Computed values

With PBEsol, we obtain for substitutional Ni (Si site) at the (101) twin boundary of NiSi in the MnP structure (number of solute atoms per unit GB area = 0.99 nm⁻²) (remark: not checked against measurements; a lower structure may exist) an energy of segregation from the same kind of site in bulk NiSi to the most stable site (negative if bound) of -0.11 eV.